Calculated properties

Q: What does DFT (PBEsol) give for interstitial boron in the Σ5 (310)[001] symmetrical tilt grain boundary of face-centred cubic Cu (GB doped with 1 B per 0.20 nm², tension along z (GB normal) at 0 K, ε_xx = ε_yy = 0, 40-site bicrystal, min. width 3.6 Å, inter-GB distance 12 Å, ε_zz referred to the undoped bicrystal length, σ_zz > 0 for tension)?
A: The stress along the loading direction at 18% strain is 19.7 GPa and the stress along the loading direction at 19.5% strain is 20.2 GPa.